crystal  symmetry  functional  result
Zr4CuSi4  C2/m  DFT (r2SCAN)  ħω_p (intraband, unscreened) 3.13 eV; smallest eigenvalue of the unscreened plasma frequency tensor 3.04 eV; lowest plasmon energy 18.02 eV; total solar absorptance of an opaque surface 47 %; T_vis of a 10 nm film 24 %; spectral width of the hyperbolic regime 0.00 eV
V-W-Mo compound V5WMo6  Immm, #71  DFT (r2SCAN)  formation energy from the elements -0.1 eV/atom
Zr-Fe-Ga compound Zr2Fe2Ga  P4/mbm, #127  DFT (r2SCAN)  plasma energy 3.60 eV; Fermi velocity v_F (rms) 3.18 ×10⁵ m/s; product of electrical resistivity ρ and carrier mean free path λ 13.4 ×10⁻¹⁶ Ω m²; lowest free-carrier plasma energy 3.17 eV; maximum plasma frequency 4.34 eV; ρ × λ (best axis) 9.79 ×10⁻¹⁶ Ω m²
sodium nickel indium fluoride Na2NiInF7  Pnma, #62  r2SCAN+U  formation energy from the elements -2.8 eV/atom